Crystal  System  Theory  Remark  Result
gas-phase reaction SiCl3N(C(CH3)(NCH(CH3)2))(CH(CH3)2) → CH3CH(CH3)NC(CH3)NC(CH3)CH3 + SiHCl3  -  rev-vdW-DF2//PBE0-D3(BJ)  the same calculation in ωB97M-V missed its lab check on main-group barriers  activation enthalpy at 298 K (one step) 186.5 kJ mol⁻¹
gas-phase reaction NH3 + cyclo[OSiH2OSiH2] → NH2SiH2OSiH2OH  second reactant: a molecular model of a siloxane ring of two Si; surface modeled: silica  PBE0-D3(BJ)//ωB97X-D3(BJ)  not checked against measurements  activation enthalpy ΔH‡ at 298 K for the singlet pathway from isolated reactants 30.0 kJ mol⁻¹